## gallium nitride (GaN), B–Sn defect pair (B_Ga–Sn_Ga), charge +1, C1 symmetry, local vibrational mode: the 5th highest of 7, in a phonon gap
r²SCAN results
remark: its lab check passed, but had no case like this
harmonic wavenumber: 466 cm-1
harmonic wavenumber (¹⁰B in place of ¹¹B at the defect's B): 471 cm-1

## amorphous SiO2 with 4.1 OH/nm², band of the Si-O stretch of OH bonded to Si (mixed with the motion of the slab's own bonds; the lower in wavenumber of 2 such; 4 modes per cell) at the reacting site before the step O-H* + SiMe3(NMe2) → O-SiMe2(NMe2)* + CH4, cell covering 1.5 square nanometres
r²SCAN+rVV10 results
remark: such values missed their lab check in r2SCAN+rVV10; one small patch, and a learned potential made the glass
harmonic wavenumber (intensity-weighted mean): 964 cm-1
harmonic wavenumber with D in place of H: 918 cm-1

## β-Si3N4(0001) functionalized with NH2 at 6.0/nm² and NH at 6.0/nm², band of the twist of NH2 bonded to Hf and Si (mixed with the wag of NH2 bonded to Hf and Si; the higher in wavenumber of 2 such; one mode per cell) at the reacting site before the step N-H* + N-Hf(NH2)3* → (N)2Hf(NH2)2* + NH3 (earlier: HfCl4 binds at N-H and loses Cl as HCl, then NH3 replaces the grafted group's Cl with NH2, releasing HCl (three times)), cell covering 1.5 square nanometres
rev-vdW-DF2 results
remark: such values missed their lab check in r2SCAN+rVV10
harmonic wavenumber: 1011 cm-1

## NH2/H-terminated Si(100)-(2×1) (one of each per dimer, all NH2 on the same side of the dimer row), band of the Si-N stretch of NH2 bonded to Si (2 modes per cell) at the reacting site after the step N-H* + HfCl4 → N-HfCl3* + HCl, cell covering 1.2 square nanometres
GGA-PBEsol results
remark: the product may have lower forms
harmonic wavenumber (intensity-weighted mean): 788 cm-1

## ferroelectric orthorhombic hafnium oxide, H–O defect pair (H_i–O_i), charge -3, C1 symmetry, local vibrational mode: the 3rd highest of 4
HSE06 at r²SCAN's lattice results
harmonic wavenumber (96-site cell, one k-point): 1018 cm-1

## amorphous InGaZnO4 with 6.9 OH/nm², band of the bend of OH bonded to two Zn (mixed with the bend of OH bonded to Ga and In; the lower in wavenumber of 2 such; one mode per cell) at the reacting site after the step O-SiH3* + H2O → O-SiH2(OH)* + H2 (earlier: SiH3(NiPr2) binds at O-H and loses NiPr2 as HNiPr2), cell covering 1.2 square nanometres
GGA-PBEsol results
remark: such values missed their lab check in r2SCAN+rVV10; one small patch, and a learned potential made the glass; the product may have lower forms
harmonic wavenumber: 729 cm-1